crystal; space group; method; result
Pd6BiSb3Se4; Cm; PET-OMAD-S (machine-learned potential); "shear modulus (Hill average) 16.30 GPa; Young's modulus (Hill average) 45.36 GPa; highest zone-centre vibration of the computed cell 233.1 cm⁻¹; energy of mixing from Pd3Bi2Se2 and Pd3Sb2Se2 in the C2/m structure -9.143 meV/atom; Poisson's ratio (Hill average) 0.392; longitudinal speed of sound in a polycrystal 3.211 km/s"
ZnMg₃O₄; P-43m; PBE; "shear modulus (Hill average) 45.98 GPa; Young's modulus (Hill average) 122.2 GPa; energy of mixing from ZnO and MgO in the F-43m structure -10.59 meV/atom"